DFT results

hybrid DFT (HSE06) gives Ir_Al in alpha-aluminium oxide (charge +3, spin 3/2, about C3 symmetry, nucleus: Ir with 6 O at 1.87 to 1.94 Å, part of the defect and with the most spin) (remark: transition-metal guests' couplings missed their lab check; much of the isotropic part may be the PAW potential's error; the PAW potential made test molecules' isotropic parts too large; the orbital term is left out, and may be large; the isotropic part lacks core polarization; in a test radical the isotropic part was over 25% off the all-electron value) an isotropic hyperfine constant a_iso of iridium-193 of -71.6 MHz.